At the ωB97M(2)//PBE0-D3(BJ) level, the gas-phase reaction V(nPr)4 → VH(nPr)3 + propene (remark: not checked against measurements) shows a reaction enthalpy at 298 K of 125.9 kJ/mol.

At the optB88-vdW//PBE0-D3(BJ) level, the gas-phase reaction MoOI3 → MoI3 + O (remark: not checked against measurements) shows a reaction enthalpy at 298 K of 669.3 kJ/mol.

At the RPBE//PBE0-D3(BJ) level, the gas-phase reaction Ti(CH3)Cl3 → TiCl3 + CH3 shows a reaction enthalpy at 298 K of 215.5 kJ/mol.

According to PBE0-D3(BJ), the gas-phase reaction SnCl3(StBu) → SnCl3(SH) + Me2C=CH2 (remark: not checked against measurements) has a reaction enthalpy at 298 K of 91.9 kJ/mol and a reaction entropy at 298 K and 1 bar of 193 J/(mol K).

According to r2SCAN-D4//ωB97X-D3(BJ), the gas-phase reaction TiCl4 + Si(CH3)(OSiH3)3 → Ti(CH3)Cl3 + SiCl(OSiH3)3 (second reactant: a molecular model of a methyl; surface modeled: a low-k organosilicate) (remark: not checked against measurements) has a reaction enthalpy at 298 K of 71.7 kJ/mol.

At the optB88-vdW//PBE0-D3(BJ) level, the gas-phase reaction Al(CH3CH(CH2)CH3)2(Me-amd) → Al(CH3CH(CH2)CH2)(Me-amd) + CH3CH(CH3)CH3 (Me-amd: N,N'-dimethylacetamidinate) (remark: not checked against measurements) shows a reaction enthalpy at 298 K of 93.8 kJ/mol.

At the ωB97M-V//ωB97X-D3(BJ) level, the homogeneous gas reaction in which Ga(CH3)3 and Al(C2H5)3 swap ligands to yield Ga(C2H5)(CH3)2 and Al(C2H5)2(CH3) (remark: not checked against measurements) shows a reaction enthalpy at 298 K of -3.6 kJ/mol, a Gibbs energy of reaction at 100 °C and 1 bar of -12.1 kJ/mol, a Gibbs energy of reaction at 200 °C and 1 bar of -14.6 kJ/mol, a Gibbs energy of reaction at 300 °C and 1 bar of -17.0 kJ/mol and a Gibbs energy of reaction at 400 °C and 1 bar of -19.5 kJ/mol.

According to ωB97M(2)//PBE0-D3(BJ), the gas-phase reaction Ge(NiPr2)4 → GeH(NiPr2)3 + iPrN=CMe2 (remark: not checked against measurements) has a reaction enthalpy at 298 K of 13.4 kJ/mol.

At the CCSD(T)//PBE0-D3(BJ) level, the gas-phase reaction ZnH(tBu) → Zn + isobutane (remark: not checked against measurements) shows a reaction enthalpy at 298 K of -45.6 kJ/mol.

According to rev-vdW-DF2//PBE0-D3(BJ), the gas-phase reaction MoOF4 → MoOF3 + F has a reaction enthalpy at 298 K of 494.5 kJ/mol.

According to CCSD(T)//ωB97X-D3(BJ), the gas-phase oxygen transfer Ir(C2H4)Cp + N2O → IrO(C2H4)Cp + N2 (remark: the same calculation in ωB97M-V missed its lab check on transition metals' reaction enthalpies) has a reaction enthalpy at 298 K of -237.1 kJ/mol.

According to PBE0-D3(BJ)//ωB97X-D3(BJ), the gas-phase insertion WO2Cl2 + SiH2 → WO2(SiH2Cl)Cl (remark: the same calculation in ωB97M-V missed its lab check on transition metals' reaction enthalpies) has a reaction enthalpy at 298 K of -212.3 kJ/mol.

According to r2SCAN-D4//ωB97X-D3(BJ), the bimolecular gas-phase addition step NH3 + WOCl4 → W(NH2)(OH)Cl4 (remark: not checked against measurements) has a reaction enthalpy at 298 K of 24.7 kJ/mol.

According to r2SCAN-D4//ωB97X-D3(BJ), the gas-phase oxidative addition RhCl(CO)2 + NH3 → RhH(NH2)Cl(CO)2 (remark: the same calculation in ωB97M-V missed its lab check on transition metals' reaction enthalpies) has a reaction enthalpy at 298 K of 7.1 kJ/mol.

At the optB88-vdW//PBE0-D3(BJ) level, the gas-phase reaction Ru(dmpd)2 → Ru(CH3C(CH2)CHC(CH2)CH2)(dmpd) + H (dmpd: 2,4-dimethylpentadienyl) (remark: not checked against measurements) shows a reaction enthalpy at 298 K of 372.2 kJ/mol.

At the ωB97M-V//ωB97X-D3(BJ) level, the gas-phase reaction Si(CH3)3(NHSi(CH3)3) + Si(NH2)(OSiH3)3 → Si(CH3)3(NHSi(OSiH3)3) + Si(CH3)3(NH2) (second reactant: a molecular model of an amino group on oxide; surface modeled: silicon oxynitride) (remark: not checked against measurements) shows a reaction enthalpy at 298 K of -6.0 kJ/mol, a Gibbs energy of reaction at 100 °C and 1 bar of -2.6 kJ/mol, a Gibbs energy of reaction at 200 °C and 1 bar of -1.5 kJ/mol, a Gibbs energy of reaction at 300 °C and 1 bar of -0.4 kJ/mol and a Gibbs energy of reaction at 400 °C and 1 bar of 0.7 kJ/mol.